Computed values

Zr5CuBi3(11-20) in No. 193, terminated by Zr over 2 Bi by r²SCAN → surface energy γ 1.23 J m-2
ScI3 in No. 148, Sc_{i}, in the growth that favours it most by r2SCAN+rVV10 with HSE06 band edges (remark: further charges may be stable) → defect formation energy ΔHD,q (q = +3, EF = EV) -5.58 eV, defect formation energy ΔHD,q (q = +2, EF = EV) -4.18 eV, defect formation energy ΔHD,q (q = +1, EF = EV) -2.21 eV, defect formation energy ΔHD,q (q = 0, EF = EV) 0.11 eV
Dy2ZnS4 in No. 62, S_{Zn}, in the growth that favours it most by r2SCAN with HSE06 band edges → defect formation energy at mid-gap 1.09 eV
SnB4S7(100) in No. 31, terminated by SnS over BS2 and, on the other side, terminated by BS2 over S by r²SCAN → γ_avg 0.34 J m-2, E_CBM − ESS (lowest unoccupied surface state) 0.99 eV, average isotropic surface stress (positive = tensile) 0.1 N/m